{"compound": "CoRh2Ge4", "space_group": "C2/m", "method": "DFT-r2SCAN", "electric field gradient Vzz at Co [×10²¹ V/m²]": -1.55, "η of the EFG at Co": 0.26, "magnitude of CQ(Co) [MHz]": 15.7, "highest nuclear quadrupole resonance frequency of cobalt [MHz]": 3.34, "electric field gradient Vzz at Rh [×10²¹ V/m²]": 5.30, "η of the EFG at Rh": 0.46}
{"compound": "N2TeS2", "space_group": "C2/m", "method": "r²SCAN+rVV10", "occupation n_3p per S atom": 4.4, "band center ε_3p − E_VBM of occupied S states [eV]": -2.44}
{"compound": "Mn3Co4Sb", "space_group": "I4/mmm", "method": "DFT-r2SCAN", "Im ε_inter at ħω = 3 eV": 24, "Im ε_inter at ħω = 5 eV": 7.3}
{"compound": "HfTi2Ni3PdAs4", "space_group": "Pm", "method": "DFT-r2SCAN", "bulk resistivity times mean free path along the axis where the product is largest [×10⁻¹⁶ Ω m²]": 184}
{"compound": "NaEuAsS4", "space_group": "Ama2", "method": "DFT-HSE06", "calculated band gap [eV]": 1.38}
{"compound": "SnNSe", "space_group": "P21/c", "method": "r²SCAN+rVV10", "calculated density [g/cm3]": 4.22}
{"compound": "Cs2WBrF6", "space_group": "C2/m", "method": "r²SCAN+U", "net spin moment [μB per atom]": 0.10}
{"compound": "calcium metaniobate (CaNb2O6)", "space_group": "C2/m", "method": "DFT-r2SCAN", "electric field gradient Vzz at Ca [×10²¹ V/m²]": 3.14, "η of the EFG at Ca": 0.07, "magnitude of CQ(Ca) [MHz]": 3.09, "highest nuclear quadrupole resonance frequency of calcium [MHz]": 0.662, "electric field gradient Vzz at Nb [×10²¹ V/m²]": -4.22, "η of the EFG at Nb": 0.70}
{"compound": "SbPS", "space_group": "P1", "method": "r²SCAN+rVV10", "stiffness matrix element C24 [GPa]": -1.8, "stiffness matrix element C25 [GPa]": -1.3, "stiffness matrix element C26 [GPa]": -1.8, "stiffness matrix element C34 [GPa]": -22.7, "stiffness matrix element C35 [GPa]": -2.7, "stiffness matrix element C36 [GPa]": 4.4}
{"compound": "Nb3Zn3C", "space_group": "Fd-3m", "method": "DFT-r2SCAN", "Nb 4d PDOS at EF (states/eV/Nb atom)": 0.60, "Zn 3d PDOS at EF (states/eV/Zn atom)": 0.010, "C 2p PDOS at EF (states/eV/C atom)": 0.082}
{"compound": "La2Co3RuP4", "space_group": "P-4m2", "system": "99Ru Mössbauer spectrum", "method": "DFT-r2SCAN", "isomer shift at Ru nuclei with respect to a metallic Ru absorber [mm/s]": -0.38, "Ru quadrupole coupling constant [mm/s]": -0.15, "electric field gradient Vzz at Ru [×10²¹ V/m²]": -1.96, "η of the EFG at Ru": 0.00}
{"compound": "NaLiBr2", "space_group": "I-42d", "method": "r²SCAN+rVV10", "mean atomic volume [Å³/atom]": 28.7}
{"compound": "Rh2O3(II)-type Fe2O3", "space_group": "Pbcn", "method": "r²SCAN+U", "largest spin magnetic moment in an atom-centered sphere [μ_B]": 3.90, "avg. spin splitting (VBM − 1 eV to VBM) [eV]": 0.043, "splitting between spin-up and spin-down bands averaged over the bottom 1 eV of empty states [eV]": 0.016, "measured": "Fe2O3 (α, corundum, R-3c): ordered moment = 5 μB (for Fe)"}
{"compound": "Hf2Ni2GaSb", "space_group": "I-42d", "method": "DFT-HSE06", "calculated band gap [eV]": 0.56}
{"compound": "ZrZnPN", "space_group": "R-3m", "method": "DFT-r2SCAN", "magnitude of CQ(Zn) [MHz]": 12.3, "highest nuclear quadrupole resonance frequency of zinc [MHz]": 3.68, "electric field gradient Vzz at P [×10²¹ V/m²]": 2.52, "η of the EFG at P": 0.00, "electric field gradient Vzz at N [×10²¹ V/m²]": -1.17, "η of the EFG at N": 0.00}
{"compound": "NaNiPS4", "space_group": "I4/mcm", "method": "DFT-r2SCAN", "distance between the nearest phosphorus and sulfur atoms [angstrom]": 2.05, "distance between the nearest nickel and sulfur atoms [angstrom]": 2.21, "distance between the nearest sodium and sulfur atoms [angstrom]": 3.11}